crystal & space group & case & theory & remark & result \\
\hline
rocksalt MgO & - & boron dopant on an oxygen site, atoms exchanged with reservoirs of the pure elements & hybrid DFT (HSE06) & an unsure finite-size correction; not checked against measurements & formation energy in the +5 charge state with the Fermi level at the valence band maximum -2.68 eV \\
ZrSiO4 & I41/amd & Pd on Zr's site, in the growth that favours it most, with chemical potentials relative to the elements of -0.08 eV for Pd and -9.29 eV for Zr & r2SCAN with HSE06 band edges & not checked against measurements & formation energy in the 0 charge state with the Fermi level at the valence band maximum 3.98 eV; formation energy in the -1 charge state with the Fermi level at the valence band maximum 6.01 eV; formation energy in the -2 charge state with the Fermi level at the valence band maximum 9.15 eV; defect formation energy E^f for a mid-gap Fermi level 2.70 eV \\
YAG (Al5O12Y3) & Ia-3d, cubic & copper dopant on an yttrium site, at the chemical-potential limit giving the lowest formation energy, Δμ(Cu) = -0.47 eV, Δμ(Y) = -8.43 eV (elemental references) & r2SCAN with HSE06 band edges & not checked against measurements & formation energy in the 0 charge state with the Fermi level at the valence band maximum 2.81 eV; formation energy in the -1 charge state with the Fermi level at the valence band maximum 4.47 eV; formation energy in the -2 charge state with the Fermi level at the valence band maximum 8.55 eV; defect formation energy E^f for a mid-gap Fermi level 1.35 eV \\
MgSe8Zn7 & F-43m, cubic & nitrogen dopant on a selenium site, ordered-alloy host, Wyckoff position 16e, coordinated by 3 Zn and 1 Mg (mean bond length 2.47 Å), growth limit most favourable to the defect, Δμ(N) = -1.03 eV, Δμ(Se) = -1.7 eV vs. the elemental phases & r2SCAN with HSE06 band edges & the defect may not keep this charge in a larger cell; not checked against measurements & formation energy in the +2 charge state with the Fermi level at the valence band maximum 3.47 eV \\
α-quartz GeO2 & P3121, trigonal & scandium dopant on a germanium site, at the chemical-potential limit giving the lowest formation energy, Δμ(Sc) = -8.32 eV, Δμ(Ge) = -3.08 eV (elemental references) & r2SCAN with HSE06 band edges + a polaron self-interaction correction & not checked against measurements & formation energy in the 0 charge state with the Fermi level at the valence band maximum 3.16 eV \\
Ge4SSe3 & P-1, triclinic & vanadium dopant on a germanium site, ordered alloy, 2i, first shell of 1 S plus 2 Se averaging 2.53 Å, optimal growth conditions for this defect, elemental-referenced chemical potentials -2.26 eV for V and 0 eV for Ge & r2SCAN+rVV10 with HSE06 band edges & not converged with the cell's size; not checked against measurements & formation energy in the +1 charge state with the Fermi level at the valence band maximum 1.34 eV \\
BiSbTe3 & P2/m, monoclinic & magnesium dopant on a bismuth site, atomically ordered alloy, growth limit most favourable to defect formation, magnesium and bismuth chemical potentials of -1.96 and -0.54 eV, respectively, measured from the elements & r2SCAN+rVV10 with HSE06 band edges + a hydrogenic model with r2SCAN's band mass & an unsure finite-size correction; not checked against measurements & formation energy in the 0 charge state with the Fermi level at the valence band maximum 0.34 eV \\
zincblende GaP & F-43m, cubic & rhenium dopant on a gallium site, at the chemical-potential limit giving the lowest formation energy, Δμ(Re) = -0.13 eV, Δμ(Ga) = -0.39 eV (elemental references) & r2SCAN with HSE06 band edges & the defect may not keep this charge in a larger cell; not checked against measurements & formation energy in the -3 charge state with the Fermi level at the valence band maximum 8.93 eV \\
bixbyite La2O3 & - & niobium dopant on a lanthanum site, 24d Wyckoff site, 6-fold oxygen coordination, average distance 2.45 Å, chemical potentials equal to those of the pure elements & hybrid DFT (HSE06) & a hybrid suits this metal reservoir poorly; not checked against measurements & formation energy in the -2 charge state with the Fermi level at the valence band maximum 13.59 eV \\
tetragonal BaTiO3 & P4mm & Nb on Ba's site, in the growth that favours it most, with chemical potentials relative to the elements of -0.14 eV for Nb and -2.29 eV for Ba & r2SCAN with HSE06 band edges & the perfect host is probably unstable at 0 K; not checked against measurements & formation energy in the +3 charge state with the Fermi level at the valence band maximum -6.59 eV; defect formation energy E^f for a mid-gap Fermi level -1.63 eV \\
α-As2Te3 & C2/m & Ni on As's site, on the 4i site with 6 Te neighbours at a mean 2.88 Å, in the growth that favours it most, with chemical potentials relative to the elements of -0.86 eV for Ni and -0.02 eV for As & r2SCAN+rVV10 with HSE06 band edges & not converged with the cell's size; not checked against measurements & formation energy in the -3 charge state with the Fermi level at the valence band maximum 3.66 eV \\
LiNbO3-type LiO3Ta & - & rhodium dopant on a lithium site, atoms exchanged with reservoirs of the pure elements & hybrid DFT (HSE06) & an unsure finite-size correction; a hybrid suits this metal reservoir poorly; not checked against measurements & formation energy in the +5 charge state with the Fermi level at the valence band maximum -5.70 eV \\